Computed values

With r²SCAN, we obtain for LaTa2Ru3 [P4/mmm] a number of 4d electrons per ruthenium atom in filled states of 7.3 and a band center ε_4d − EF of occupied Ru states of -2.72 eV.

Calculations on CuAu3Zn6 [P21/m] with r²SCAN yield a number of 3d electrons per copper atom in filled states of 9.8, a band center ε_3d − EF of occupied Cu states of -3.20 eV, a number of 5d electrons per gold atom in filled states of 9.8, a band center ε_5d − EF of occupied Au states of -5.26 eV, a number of 3d electrons per zinc atom in filled states of 10 and a band center ε_3d − EF of occupied Zn states of -7.89 eV.